Simulation summary

yttrium scandium oxide (YScO3) [R-3, no. 148], (10-11) face, 9.1 Å thin film / PBEsol / CBM depth below vacuum: 1.45 eV
zirconium chromium aluminum carbide (ZrCrAlC) [P-6m2, no. 187] / HSE06 / average DOS within approximately ±0.2 eV of the Fermi level: 0.246 states/eV per atom / spin polarization near the Fermi level: -2.14 % / largest on-site spin moment: 2.164 Bohr magnetons
ruthenium nickel silicide (Ru4NiSi5) [C2/m, no. 12], (100) face, 17.6 Å thin film / HSE06 / E_vac − EF: 4.98 eV
stannite CuZn2InS4 [I-42m, no. 121] / PBEsol / cell volume per atom: 20.0 A^3/atom
Co6Ni3Cu [Amm2], neutral Co vacancy (next to 7 Co, 1 Cu and 4 Ni), 30-atom cell / PBEsol / average DOS within approximately ±0.4 eV of the Fermi level: 1.034 states/eV per atom / spin polarization near the Fermi level: -66.32 % / cell spin magnetic moment: 34.02 Bohr magnetons / largest on-site spin moment: 1.755 Bohr magnetons
zinc molybdenum fluoride (ZnMoF6) [C2/m, no. 12], 2D form, 1-layer / r²SCAN / largest on-site spin moment: 1.260 Bohr magnetons
Y3Ru3Ga8 intermetallic [C2/m, no. 12], Sc dopant on an Y site (16-fold site), on 1 of 6 sublattice sites / SCAN+rVV10 / average DOS within approximately ±0.4 eV of the Fermi level: 0.492 states/eV per atom
TiMnCo4 intermetallic [F-43m, no. 216], Cu dopant on a Co site, on 1 of 16 sublattice sites / r²SCAN (remark: doubtful) / average DOS within approximately ±0.4 eV of the Fermi level: 0.848 states/eV per atom / spin polarization near the Fermi level: -47.16 % / cell spin magnetic moment: 35.76 Bohr magnetons / largest on-site spin moment: 3.795 Bohr magnetons